First-principles data

Formula & Symmetry & Case & Method & Remark & Result & observed \\
\hline
monoclinic Ge$_{2}$N$_{4}$Sn & #6 & - & r²SCAN+SOC & - & average volume per atom 13.6 Å³ per atom & - \\
orthorhombic ordered NiGe$_{0.5}$Si$_{0.5}$(010) surface & #26 & 5.8 Å slab & DFT-PBE & - & density of states within about 0.2 eV of the Fermi energy 0.649 states/eV per atom & - \\
TaW$_{2}$ & - & thin (10-10)-oriented layer, thickness ≈ 8 Å, indexed as {211} in the underlying cubic cell, Re substituted for the outermost W & DFT-PBEsol & - & work function Φ 4.74 eV & - \\
B11 AgZr(001) surface & - & 19.6 Å slab & DFT-PBEsol & - & work function Φ 4.06 eV & - \\
stishovite (silicon(IV) oxide) & #136 & (110) surface plane, 6.0 Å slab & PBE+D3 & doubtful: it includes the strain energy of another functional's geometry & surface energy σ 1.35 J m-2 & SiO2 (amorphous): mean surface energy = 0.259 J/m² (296 K, heat of solution) \\
KRbLa2Sn4O12 & I4/mmm & - & SevenNet-0 (machine-learned potential) & - & highest phonon frequency at q = 0 for the cell used in the calculation 718.9 cm^-1 & - \\
Sc3GaN4 & R-3m & O substituting for N (next to 3 Ga and 3 Sc), 1 in 16 & DFT-PBE & - & theoretical widest band gap in the vicinity of the Fermi level 0.607 eV; theoretical HOMO-LUMO energy gap ΔE$_{HL}$ 0.000 eV & - \\
tetragonal PdTe (palladium monotelluride) & #84 & neutral native palladium interstitial (Pd$_{i}$), 32 atoms/cell & DFT (r2SCAN) & - & density of states within about 0.4 eV of the Fermi energy 0.351 states/eV per atom & - \\
trigonal C$_{6}$Si$_{5}$Sn & #156 & neutral silicon monovacancy (VSi) (site 1 of 5), 36 atoms/cell & DFT-PBE & doubtful: the moment doesn't fit the electron count, so bands are partly filled on this k-mesh & total spin magnetic moment of the cell 1.5 Bohr magnetons; largest on-site spin moment 0.188 Bohr magnetons & - \\
PdAu & - & (110) film, about 10 Å thick ({100} on the underlying cubic axes), with Cu for the outermost Au & DFT (LDA) & doubtful & work function Φ 5.21 eV & - \\
elemental gallium-I(010) surface & - & 3.8 Å slab & DFT (LDA) & - & work function Φ 4.21 eV & Ga (Cmce): work function = 4.19 eV \\
InGaS3 & R3c & - & DFT (r2SCAN) & - & elastic stiffness constant C$_{44}$ 17.42 GPa; ν$_{H}$ 0.363; isotropic aggregate V$_{P}$ 5.129 km s⁻¹; polycrystalline shear wave velocity 2.382 km s⁻¹; Θ$_{D}$ (elastic) 293.3 K & - \\
TaNb2MoAl12 & Pmmm & - & revTPSS & doubtful: it includes the strain energy of another functional's geometry & formation energy -0.37 eV atom⁻¹ & - \\
trigonal AlAsGaN(11-20) surface & #156 & 7.1 Å slab & DFT-PBE & - & theoretical minimum direct band gap 0.862 eV & - \\
trigonal CdHg$_{2}$SeTe$_{2}$(11-20) surface & #156 & 9.2 Å slab & DFT-PBE & - & ionisation energy 5.19 eV & - \\
ZnGeAsP & I212121 & - & DFT-PBE & - & theoretical electronic band gap 0.55 eV & - \\